DFT results

ZnSnPbSe3 [P3m1], neutral vacant lead site (Va(Pb)), simulation box of 24 atoms by rev-vdW-DF2 (remark: doubtful: the cells may differ in a second way, such as a distortion that only some of them made, so their differences needn't come from the stated change) → average outward relaxation of the first-neighbor shell around the defect 0.095 Å, maximum displacement of a host atom from its unrelaxed position 0.747 Å
ordered AlP0.75As0.25 [P-4m2], neutral vacant arsenic site (Va(As)), biaxially strained by +1.5% in the (001) plane, cell of 32 atoms by PBE → average outward relaxation of the first-neighbor shell around the defect -0.182 Å, maximum displacement of a host atom from its unrelaxed position 0.187 Å
InHf3N4 [Pm-3m], neutral indium-on-hafnium antisite (In(Hf)), simulation box of 64 atoms by PBEsol → average outward relaxation of the first-neighbor shell around the defect 0.025 Å, maximum displacement of a host atom from its unrelaxed position 0.086 Å
GaInAsSb [R3m], neutral antimony-on-arsenic antisite (Sb(As)), simulation box of 28 atoms by PBEsol → average outward relaxation of the first-neighbor shell around the defect 0.137 Å, maximum displacement of a host atom from its unrelaxed position 0.145 Å
PbSi2C3 [P6_3mc], neutral carbon-on-silicon antisite (C(Si)) (site 2 of 2), simulation box of 36 atoms by PBEsol → average outward relaxation of the first-neighbor shell around the defect -0.224 Å, maximum displacement of a host atom from its unrelaxed position 0.280 Å
ThCr2Si2-type Ni2KSe2, neutral vacant potassium site (Va(K)), simulation box of 25 atoms by PBE → average outward relaxation of the first-neighbor shell around the defect -0.019 Å, maximum displacement of a host atom from its unrelaxed position 0.128 Å
CoNiSi4 [R-3m], neutral Ni-on-Si antisite (4-fold site), 24-atom cell by LDA → average outward relaxation of the first-neighbor shell around the defect 0.064 Å, maximum displacement of a host atom from its unrelaxed position 0.076 Å
In2Bi [P63/mmc], neutral Bi-on-In antisite (14-fold site), 36-atom cell by LDA → average outward relaxation of the first-neighbor shell around the defect 0.017 Å, maximum displacement of a host atom from its unrelaxed position 0.212 Å